Simulation summary

r²SCAN gives osmium impurity atoms dissolved in HfB<sub>2</sub> in P6/mmm, #191 (rich limits set by the pure elements or spontaneous vacancies, ignoring other compounds) (remark: this method missed its lab check; may not be converged with the cell's size; this route is in doubt) an equilibrium activation energy of diffusion by Hf vacancies, from its most stable site (Hf-rich) of 9.55 eV and an equilibrium activation energy of diffusion by Hf vacancies, from its most stable site (B-rich) of 6.15 eV.